First-principles data

A Zn atom (bonded to 3 O; to 4 O without the defect; 2.24 Å from the defect) at an O vacancy (charge 0; the missing O was bonded to 1 In, 1 Ga and 1 Zn; nearest metals In at 1.6 Å, Ga at 1.7 Å, Zn at 2.2 Å, Zn at 3.0 Å and Ga at 3.6 Å) in a-InGaZnO4 was studied in DFT (r2SCAN) (remark: such values missed their lab check; a learned potential made the glass), where its quadrupole coupling C_Q of ⁶⁷Zn equals 48.3 MHz and its field-gradient asymmetry η equals 0.41.